Calculated properties

We ran DFT-HSE06 on Ag2SiO3 (silver metasilicate) in Pca2_1 and found that its calculated band-gap energy is 2.01 eV.

We ran DFT-r2SCAN on the barium aluminum thorium oxide Ba3Al2ThO8 in P2_1 and found that its calculated band-gap energy is 5.16 eV.

When the radium hafnium oxide Ra2HfO4 in Pnma is calculated with G0W0 with spin-orbit coupling, the calculated band-gap energy is 5.26 eV.

When the magnesium beryllium sulfide MgBe2S3 in R3m is calculated with DFT-HSE06, the calculated band-gap energy is 3.55 eV.

We ran DFT-HSE06 on Sn2GeSi in P6_3mc and found that its calculated band-gap energy is 0.42 eV.

We ran TASK on ScLuBr4Cl2 in C2/m and found that its calculated band-gap energy is 3.70 eV.

When the magnesium aluminum fluoride Mg2AlF7 in C2/m is calculated with DD-RSH-CAM, the calculated band-gap energy is 14.23 eV.

We ran G0W0 with spin-orbit coupling on the calcium magnesium telluride Ca2MgTe3 in P-3m1 and found that its calculated band-gap energy is 3.03 eV.